When Rb2PdBrCl2I (space group #38) is calculated with rVV10 (remark: doubtful), the directionally averaged hole effective mass (harmonic mean) is 1.959 m_e.
We ran r²SCAN+D3(BJ)-ATM on an ultrathin sheet of ZrS2Br2 (space group #2) (2 layers) and found that its directionally averaged hole effective mass (harmonic mean) is 3.126 m_e.
We ran vdW-DF3-opt1 on CsRb3OBr2 (space group #71) (remark: doubtful: the gap is so narrow that the bands may be inverted) and found that its directionally averaged hole effective mass (harmonic mean) is 0.868 m_e.
We ran DFT (PBEsol) on Rb2K2LiAgAs2 (space group #2) (remark: doubtful) and found that its directionally averaged hole effective mass (harmonic mean) is 3.554 m_e.
We ran r²SCAN+SOC on Cs2MgBr4 (space group #139) and found that its directionally averaged hole effective mass (harmonic mean) is 1.704 m_e.
When YHSe2 (space group #11) is calculated with r²SCAN+D3(BJ), the directionally averaged hole effective mass (harmonic mean) is 0.622 m_e.
We ran r2SCAN meta-GGA on LaCrCl2F4 (space group I4/mmm) (remark: doubtful) and found that its directionally averaged hole effective mass (harmonic mean) is 3.267 m_e.
We ran r2SCAN meta-GGA on Pb4SnSSe4 (space group #12) (remark: doubtful) and found that its directionally averaged hole effective mass (harmonic mean) is 0.118 m_e.
When NiVO4 (space group #15) is calculated with r²SCAN+rVV10 (remark: doubtful), the directionally averaged hole effective mass (harmonic mean) is 2.465 m_e.
When a sheet of MgI2 (space group P3m1) (2 layers) is calculated with GAM, the directionally averaged hole effective mass (harmonic mean) is 0.713 m_e.
When ordered Sr0.75Ca0.25O (space group #221) is calculated with rSCAN, the directionally averaged hole effective mass (harmonic mean) is 0.906 m_e.
We ran r2SCAN meta-GGA on Al4Zr2TiO12 (space group R-3) and found that its directionally averaged hole effective mass (harmonic mean) is 1.121 m_e and its energy relative to the composition-weighted average of Al4Ti3O12 and Al4Zr3O12 in their R-3 forms is 35.34 meV per atom.
When ordered Ca5N2Se1.5S0.5 (space group #1) is calculated with r2SCAN meta-GGA (remark: doubtful), the directionally averaged hole effective mass (harmonic mean) is 0.718 m_e.
When BeCdSSe (space group #156) is calculated with mTASK, the directionally averaged hole effective mass (harmonic mean) is 0.546 m_e.
When Cs2SeTeS (space group #9) is calculated with DFT (PBEsol), the directionally averaged hole effective mass (harmonic mean) is 2.124 m_e and the energy relative to the composition-weighted average of Cs2SeS2 and Cs2SeTe2 in their Cmc21 forms is 17.74 meV per atom.
When SrBiBS4 (space group #12) is calculated with r²SCAN+D3(BJ)-ATM+SOC, the directionally averaged hole effective mass (harmonic mean) is 0.646 m_e.
We ran DFT (PBEsol) on Cr2CuAgSbS6 (space group #5) and found that its directionally averaged hole effective mass (harmonic mean) is 0.715 m_e, its Voigt–Reuss–Hill shear modulus is 14.91 GPa, its E_Hill is 41.23 GPa, its frequency of the highest optical mode at Γ in the computed cell is 415.9 1/cm, its largest atomic spin magnetic moment is 2.510 Bohr magnetons and its energy relative to the composition-weighted average of Cr2Ag2SbS6 and Cr2Cu2SbS6 in their C2/m forms is 7.448 meV per atom.
We ran DFT (PBEsol) on Mg2ZnCdS4 (space group Cm) and found that its directionally averaged hole effective mass (harmonic mean) is 0.544 m_e, its Voigt–Reuss–Hill shear modulus is 20.57 GPa, its E_Hill is 55.66 GPa, its frequency of the highest optical mode at Γ in the computed cell is 356.6 1/cm, its energy relative to the composition-weighted average of MgZnS2 and MgCdS2 in their P1 forms is 7.111 meV per atom and its polycrystalline Poisson's ratio ν (Hill average) is 0.353.
When Cs2RuO2Cl4 (space group #139) is calculated with HISS+SOC (remark: doubtful), the directionally averaged hole effective mass (harmonic mean) is 6.319 m_e.
We ran r²SCAN+D3(BJ) on Zr4S3OH4Br4 (space group #160) and found that its directionally averaged hole effective mass (harmonic mean) is 1.231 m_e and its energy relative to the composition-weighted average of ZrSHBr and ZrOHBr in their R3m forms is 5.194 meV per atom.
When Al2Sn4O11 (space group P-1) is calculated with r²SCAN+D3(BJ) (remark: doubtful), the directionally averaged hole effective mass (harmonic mean) is 3.702 m_e.
We ran vdW-DF-cx on MgSnAt4 (space group C2/m) and found that its directionally averaged hole effective mass (harmonic mean) is 0.586 m_e.
We ran BEEF-vdW on ordered ZrNBr0.25Cl0.25I0.5 (space group #42) (remark: doubtful) and found that its directionally averaged hole effective mass (harmonic mean) is 0.470 m_e.
When Pb6S2SeTe3 (space group #12) is calculated with DFT-LDA (remark: doubtful), the directionally averaged hole effective mass (harmonic mean) is 0.117 m_e.
When LuScV2O8 (space group #82) is calculated with vdW-DF (remark: doubtful), the directionally averaged hole effective mass (harmonic mean) is 2.010 m_e.
We ran r2SCAN meta-GGA on ordered Zr2FePtSb0.5As1.5 (space group #5) and found that its directionally averaged hole effective mass (harmonic mean) is 1.127 m_e and its energy relative to the composition-weighted average of Zr2FePtSb2 and Zr2FePtAs2 in their I-42d forms is 17.19 meV per atom.
We ran DFT-LDA on a sheet of MgAl2Se4 (space group R-3m) (1 layer) and found that its directionally averaged hole effective mass (harmonic mean) is 0.506 m_e.
We ran DFT-LDA on ordered Sr2Zn0.5Cd0.5Ge2OS6 (space group #81) (remark: doubtful) and found that its directionally averaged hole effective mass (harmonic mean) is 1.593 m_e.
When Li2CdSiTeSe3 (space group #8) is calculated with r2SCAN meta-GGA, the directionally averaged hole effective mass (harmonic mean) is 1.012 m_e, the Voigt–Reuss–Hill shear modulus is 15.76 GPa, the E_Hill is 41.25 GPa, the energy relative to the composition-weighted average of Li2CdSiSe4 and Li2CdSiTe4 in their I-42m forms is 7.772 meV per atom, the polycrystalline Poisson's ratio ν (Hill average) is 0.309 and the aggregate compressional wave velocity VP is 3.667 km/s.
We ran r2SCAN meta-GGA on ordered Al0.8In0.2P0.6Sb0.4 (space group #44) and found that its directionally averaged hole effective mass (harmonic mean) is 0.313 m_e and its energy relative to the composition-weighted average of In5P3Sb2 and Al5P3Sb2 in their Imm2 forms is 12.07 meV per atom.
We ran mTASK on TiP2O6F2 (space group P-3m1) (remark: doubtful) and found that its directionally averaged hole effective mass (harmonic mean) is 1.968 m_e.
We ran DFT-LDA on a sheet of PbGeI4 (space group C2/m) (2 layers) (remark: doubtful) and found that its directionally averaged hole effective mass (harmonic mean) is 1.095 m_e.